Computed values

Task: estimate the PBEsol result for a neutral Pb vacancy (site 1 of 2) in LiAlPb2O6 in R3 (40-atom cell, from the pure elements).
Answer: formation energy 8.3 eV

Task: estimate the PBEsol result for neutral Nb on the Al site in cubic AlNb6Pt in Pm-3, #200 (vs. pure elements, 32 atoms/cell).
Answer: formation energy 0.7 eV

Task: estimate the optB88-vdW result for neutral Al on the Nb site (site 1 of 2) in rhombohedral Al4C6Nb3 in R-3m, #166 (vs. pure elements, 52 atoms/cell) (remark: doubtful: it includes the strain energy of another functional's geometry).
Answer: formation energy 2.1 eV

Q: What does r²SCAN give for neutral Ru on the Rh site in trigonal RhRu2 in P-3m1, #164 (in the rhodium-rich limit, using a cell of 54 atoms)?
A: The formation energy is 0.0 eV.

Q: What does LDA give for a neutral Ag vacancy (site 3 of 7) in orthorhombic ordered Ag7Sn0.5Ge0.5 in Amm2, #38 (vs. pure elements, 32 atoms/cell) (remark: doubtful: it includes the strain energy of another functional's geometry)?
A: The formation energy is 1.1 eV.

Q: What does HSE06 give for a neutral Y vacancy in trigonal AlSiY in P31m, #157 (vs. pure elements, 54 atoms/cell) (remark: doubtful: it includes the strain energy of another functional's geometry)?
A: The formation energy is 3.0 eV.

Q: What does LDA give for a neutral Ni-on-Y antisite (site 1 of 2) in YNiP in P63/mmc (36-atom cell, from the pure elements) (remark: doubtful: it includes the strain energy of another functional's geometry)?
A: The formation energy is 4.6 eV.

Q: What does SevenNet-l3i5 (machine-learned potential) give for a neutral N vacancy in monoclinic N2S2SeY4 in C2/m, #12 (vs. pure elements, 27 atoms/cell)?
A: The formation energy is 3.1 eV.